First-principles data

crystal & symmetry & case & functional & remark & result \\
\hline
ordered Si0.5Ge0.375Sn0.125 & P3m1 & neutral germanium-site vacancy (V_Ge) (next to 4 Ge), calculated in a cell of 32 atoms & GFN1-xTB (tight binding) & - & density of states within about 0.4 eV of the Fermi level 0.304 states/eV per atom \\
(110) ordered Hf0.2Zr0.4Ti0.4N surface & I4/mmm & 4.5 Å slab & DFT (PBE) & - & density of states within about 0.2 eV of the Fermi level 0.556 states/eV per atom \\
ScGaAlN3 & Imm2 & neutral nitrogen-site vacancy (V_N) (site 2 of 3), calculated in a cell of 30 atoms & DFT (PBE) & doubtful & net spin moment of the cell 0.262 μB; largest spin moment on one atom 0.029 μB \\
GaAlP2 & P3m1 & (11-20) surface, 9.7 Å film & HSE06@PBE & - & ionization energy 6.1 eV \\
zinc-blende BP & F-43m & (110) surface, 6.4 Å film & r2SCAN+D4 & - & ionization energy 6.0 eV \\
GeBi2Te4 & R3m & two-dimensional (2D) nanosheet, 1 layer thick & r2SCAN+rVV10 & doubtful & ionization energy 4.8 eV \\
MgSc2GeO6 & P21/c & (010) surface, 5.3 Å film & DFT (r2SCAN) & - & ionization energy 6.6 eV \\
(001) Na4IrO4 surface & I4/m & 9.4 Å slab & MACE-MPA-0+D3(BJ) (machine-learned potential) & - & surface energy 0.8 J/m² \\
NbW2MoS8 & P3m1 & neutral sulfur-site vacancy (V_S) (site 3 of 8), calculated in a cell of 36 atoms & DFT (LDA) & doubtful & density of states within about 0.4 eV of the Fermi level 0.207 states/eV per atom \\
MoSSe & P-3m1 & - & PET-OMat-S+D3(BJ) (machine-learned potential) & - & volume 19 Å³ per atom \\
LaIrSi3 & I4mm & Al substituting for Si (5-fold site), 6.67% Al & DFT (r2SCAN) & - & density of states within about 0.4 eV of the Fermi level 0.288 states/eV per atom \\
(110) full-Heusler Co2MnSi surface & - & 3.9 Å slab & DFT (PBEsol) & - & surface energy 2.5 J/m² \\